Simulation summary

Q: What does PBEsol give for AgBi2O3F (P21/m, no. 11)?
A: The volume is 16.1 Å³ per atom.

Q: What does LDA give for the neutral antimony vacancy (next to 3 Ga and 1 In) in ordered In0.4Ga0.6P0.2Sb0.8 (Cm, no. 8) (cell size N_atoms = 30) (remark: doubtful)?
A: The net spin moment of the cell is 0.274 μB and the largest spin moment on one atom is 0.059 μB.

Q: What does PBEsol+D3(BJ) give for GaAl5P3As3 (Pm)?
A: The computed widest gap near the Fermi level is 1.245 eV and the computed gap between filled and empty levels is 1.245 eV.

Q: What does HSE06+D3(BJ) give for a sheet of Hf2VS4Te2 (C2/m) (2 layers)?
A: The spin polarisation near the Fermi level is 45.31 % and the largest spin moment on one atom is 1.777 μB.

Task: estimate the PET-OMat-S (machine-learned potential) result for NaLiMnBr4 (I-4, no. 82).
Answer: shear modulus (Hill average) 2.54 GPa, Young's modulus (Hill average) 6.87 GPa, elastic constant C11 10.42 GPa, elastic constant C12 5.69 GPa, elastic constant C13 6.82 GPa and elastic constant C33 9.05 GPa

Task: estimate the PBEsol result for a neutral Ti-on-Zr antisite (site 1 of 2) in Zr2TiRuN4 (P21/m) (32-atom cell, from the pure elements).
Answer: formation energy 0.10 eV

Q: What does PBEsol give for a TlSbF6(100) slab (C2/m, no. 12) (11.4 Å thick)?
A: The surface energy is 0.06 J/m².

Task: estimate the r2SCAN+rVV10 result for Mn2Fe3Ni3 (P4mm).
Answer: density of states within about 0.4 eV of the Fermi level 0.625 states/eV per atom, spin polarisation near the Fermi level -48.56 % and largest spin moment on one atom 3.641 μB

Task: estimate the SG4 result for LaCu2SnSb (Cmme).
Answer: density of states within about 0.4 eV of the Fermi level 0.227 states/eV per atom

Q: What does r2SCAN+SOC give for CaY3Bi4 (P2/c, no. 13)?
A: The density of states within about 0.4 eV of the Fermi level is 0.311 states/eV per atom.

Task: estimate the TPSS result for InAl5SbAs5 (Pm, no. 6) (remark: doubtful: it includes the strain energy of another functional's geometry).
Answer: energy of mixing from InAl5Sb6 and InAl5As6 in the Pm structure 21.25 meV/atom

Task: estimate the HSE06 result for a Ba2Au6Ge3(10-10) slab (P-62m, no. 189) (6.8 Å thick) (remark: doubtful: it includes the strain energy of another functional's geometry).
Answer: surface energy 0.66 J/m²

Q: What does HISS give for Mn substituting for Cu (site 2 of 2) in Y2Cu2Te (P-6m2) (25% Mn) (remark: doubtful)?
A: The net spin moment of the cell is 3.618 μB.

Task: estimate the HSE06 result for a Rh2ZnIn5(001) slab (P42/m, no. 84) (10.7 Å thick).
Answer: work function 4.30 eV

Task: estimate the PBEsol result for a copper-on-silver substitution in Ag2HgSnSe2Te2 (C2, no. 5) (1 out of 8).
Answer: substitution energy -0.10 eV

Q: What does PBEsol give for Pb substituting for Ge (next to 4 Co) in Sr2RuCo3Ge4 (C222) (1 in 12) (remark: doubtful: it relaxed to a cell whose proportions differ from the given one's by over 8%)?
A: The substitution energy is 1.47 eV.